Simulation summary

With PBEsol, we obtain for orthorhombic Sr2CaF6 in Immm, #71 (pressurized to 10 GPa) a longest center-to-vertex distance in the F coordination polyhedron of 2.899 angstrom and a volume change of -9.761 %.